With HSE06 on r²SCAN geometries, we obtain for a Zn atom (bonded to 4 O; to 5 O without the defect; 3.47 Å from the defect) at an O vacancy holding two H (charge 0; as two H on metals; the missing O was bonded to 4 Zn; nearest metals Zn at 1.9 Å, Zn at 1.9 Å, Zn at 2.3 Å, Zn at 2.4 Å and Zn at 3.1 Å) in amorphous InZnO_x (In/Zn = 1/5) (remark: such values missed their lab check; a learned potential made the glass) a ⁶⁷Zn NQCC (C_Q) of 33.3 MHz.
Calculations on a Zn atom (bonded to 5 O; to 4 O without the defect; 2.64 Å from the defect) at interstitial H (charge -1; as a hydroxyl; nearest metals Zn at 2.3 Å, Zn at 2.4 Å, Zn at 2.6 Å, Ga at 2.6 Å and Zn at 2.6 Å) in amorphous GaZnO_x (Ga/Zn = 1/5) with LAK on r²SCAN geometries (remark: such values missed their lab check; a learned potential made the glass; metals trap two of the electrons, and in HSE06 such forms are almost never as stable as charge +1; includes a lasting rearrangement of the glass) yield a ⁶⁷Zn NQCC (C_Q) of 17.6 MHz.
With HSE06 on r²SCAN geometries, we obtain for a Zn atom (bonded to 4 O; to 5 O without the defect; 2.69 Å from the defect) at interstitial H (charge -1; as a hydroxyl; nearest metals Ga at 2.5 Å, Zn at 2.7 Å, Ga at 2.8 Å, Zn at 2.9 Å and In at 2.9 Å) in amorphous In-Ga-Zn-O (In:Ga:Zn = 1:3:6) (remark: such values missed their lab check; a learned potential made the glass; metals trap two of the electrons, and in HSE06 such forms are almost never as stable as charge +1; includes a lasting rearrangement of the glass) a ⁶⁷Zn NQCC (C_Q) of -27.2 MHz.
With HSE06 on r²SCAN geometries, we obtain for a Zn atom (bonded to 4 O; 3.86 Å from the defect) at interstitial H (charge -1; as H on metal; nearest metals Ga at 1.5 Å, Ga at 3.3 Å, Zn at 3.3 Å, Ga at 3.3 Å and Ga at 3.4 Å) in amorphous GaZnO_x (Ga/Zn = 2/1) (remark: such values missed their lab check; a learned potential made the glass; usually not the lowest form at this charge; includes a lasting rearrangement of the glass) a ⁶⁷Zn NQCC (C_Q) of -9.4 MHz.
With r²SCAN, we obtain for a Zn atom (bonded to 4 O; 3.51 Å from the defect) at an O vacancy (charge 0; the missing O was bonded to 2 In and 2 Zn; nearest metals Zn at 2.1 Å, Zn at 2.2 Å, In at 2.3 Å, In at 2.6 Å and Zn at 3.3 Å) in amorphous In-Zn oxide (In:Zn = 1:2) (remark: such values missed their lab check; a learned potential made the glass) a ⁶⁷Zn NQCC (C_Q) of -18.5 MHz and a ηQ of 0.36.
With LAK on r²SCAN geometries, we obtain for a Zn atom (neighbours O at 1.91, 1.94 and 2.03 Å; H at 1.64 Å; nearest metal Zn at 2.99 Å; 1.64 Å from the defect) at an O vacancy with one H 4.0 Å away (charge -1; as H on metal; the missing O was bonded to 2 Ga and 2 Zn; the metals nearest to the vacant site are Ga at 1.3 Å, Zn at 1.8 Å, Zn at 2.1 Å, Zn at 3.2 Å and Zn at 3.4 Å) in amorphous GaZnO_x (Ga/Zn = 1/1) (remark: such values missed their lab check; a learned potential made the glass; metals trap two of the electrons) a ⁶⁷Zn NQCC (C_Q) of 16.7 MHz and a ηQ of 0.81.
With LAK on r²SCAN geometries, we obtain for a Zn atom (bonded to 4 O; 3.53 Å from the defect) at interstitial H (charge -1; as a hydroxyl; nearest metals Zn at 2.4 Å, Zn at 2.6 Å, In at 2.7 Å, In at 2.8 Å and In at 2.8 Å) in amorphous InZnO_x (In/Zn = 2/1) (remark: such values missed their lab check; a learned potential made the glass; it may ionize in a larger cell; metals trap two of the electrons, and in HSE06 such forms are almost never as stable as charge +1) a ⁶⁷Zn NQCC (C_Q) of 17.9 MHz.
With HSE06 on r²SCAN geometries, we obtain for a Zn atom (bonded to 4 O; 3.58 Å from the defect) at an O vacancy holding one H (charge -1; as H on metal; the missing O was bonded to 3 Ga; nearest metals Ga at 1.6 Å, Ga at 1.7 Å, Ga at 2.2 Å, Ga at 3.2 Å and Ga at 3.3 Å) in amorphous Ga-Zn oxide (Ga:Zn = 5:1) (remark: such values missed their lab check; a learned potential made the glass; metals trap two of the electrons) a ⁶⁷Zn NQCC (C_Q) of -27.4 MHz.
With HSE06 on r²SCAN geometries, we obtain for a Zn atom (bonded to 4 O; 3.05 Å from the defect) at interstitial H (charge +1; as a hydroxyl; nearest metals Zn at 2.4 Å, Zn at 2.4 Å, Zn at 2.6 Å, Zn at 2.6 Å and In at 2.6 Å) in amorphous InZnO_x (In/Zn = 1/3) (remark: such values missed their lab check; a learned potential made the glass; the sign means little, as η is near 1) a ⁶⁷Zn NQCC (C_Q) of 12.6 MHz.
With r²SCAN, we obtain for a Zn atom (bonded to 4 O; 2.76 Å from the defect) at an O vacancy holding one H (charge -1; as H on metal; the missing O was bonded to 2 In and 2 Ga; nearest metals Ga at 1.6 Å, In at 2.1 Å, Ga at 2.2 Å, In at 2.8 Å and Zn at 3.4 Å) in amorphous In-Ga-Zn-O (In:Ga:Zn = 3:2:1) (remark: such values missed their lab check; a learned potential made the glass; it may ionize in a larger cell; metals trap two of the electrons, and in HSE06 such forms are almost never as stable as charge +1) a ⁶⁷Zn NQCC (C_Q) of 11.0 MHz and a ηQ of 0.70.
With HSE06 on r²SCAN geometries, we obtain for a Zn atom (bonded to 4 O at 1.84 to 2.14 Å) in amorphous GaZnO_x (Ga/Zn = 1/2) (sample 7, generated by quenching, no defect introduced) (remark: such values missed their lab check; a learned potential made the glass; the sign means little, as η is near 1) a ⁶⁷Zn NQCC (C_Q) of 27.1 MHz.
With LAK on r²SCAN geometries, we obtain for a Zn atom (bonded to 4 O; 3.58 Å from the defect) at interstitial H (charge +1; as a hydroxyl; nearest metals Zn at 2.4 Å, Zn at 2.5 Å, In at 2.5 Å, Ga at 2.7 Å and In at 2.7 Å) in amorphous In-Ga-Zn-O (In:Ga:Zn = 2:1:3) (remark: such values missed their lab check; a learned potential made the glass; includes a lasting rearrangement of the glass) a ⁶⁷Zn NQCC (C_Q) of 12.4 MHz.
Calculations on a Zn atom (bonded to 4 O; 3.73 Å from the defect) at an O vacancy (charge +2; the missing O was bonded to 1 In and 2 Ga; nearest metals Ga at 1.8 Å, In at 2.4 Å, Ga at 2.7 Å, Ga at 3.2 Å and In at 3.6 Å) in amorphous In-Ga-Zn oxide (In:Ga:Zn = 1:1:2) with r²SCAN (remark: such values missed their lab check; a learned potential made the glass) yield a ⁶⁷Zn NQCC (C_Q) of 30.4 MHz and a ηQ of 0.08.
With r²SCAN, we obtain for a Zn atom (bonded to 4 O at 1.96 to 2.00 Å) (the lower in coupling of 2 such) in amorphous InZnO_x (In/Zn = 1/1) (sample 6, generated by quenching, no defect introduced) (remark: such values missed their lab check; a learned potential made the glass) a ⁶⁷Zn NQCC (C_Q) of 19.1 MHz and a ηQ of 0.13.
With r²SCAN, we obtain for a Zn atom (bonded to 5 O at 1.94 to 2.20 Å) in amorphous In-Ga-Zn-O (In:Ga:Zn = 4:1:1) (sample 5, generated by quenching, no defect introduced) (remark: such values missed their lab check; a learned potential made the glass) a ⁶⁷Zn NQCC (C_Q) of 18.0 MHz and a ηQ of 0.74.
With HSE06 on r²SCAN geometries, we obtain for a Zn atom (bonded to 5 O; to 4 O without the defect; 3.53 Å from the defect) at an O vacancy (charge +2; the missing O was bonded to 1 In, 1 Ga and 1 Zn; nearest metals Zn at 1.9 Å, In at 2.2 Å, Zn at 2.5 Å, Ga at 3.1 Å and Zn at 3.4 Å) in amorphous InGaZnO4 (cooled at 270 K/ps) (remark: such values missed their lab check; a learned potential made the glass; includes a lasting rearrangement of the glass) a ⁶⁷Zn NQCC (C_Q) of -23.8 MHz.